MnFe3Se4 (P-42m) by HSE06 (remark: doubtful) => calculated VBM–CBM gap 2.17 eV
monoclinic C₃₄H₂₄O₂ (C2/c) by r2SCAN+D3(BJ) => ⟨d⟩ from the O site to its 2 NNs 1.373 Å
trigonal Au₅Sn₄Bi (P3m1) by PET-OMAD-S (machine-learned potential) => lowest optical-branch frequency at the BZ center (negative for an imaginary mode) 13.55 cm-1
monoclinic Pb₅CdSe₆ (C2/m) by PBEsol (remark: doubtful) => electron effective mass m* 0.17 m0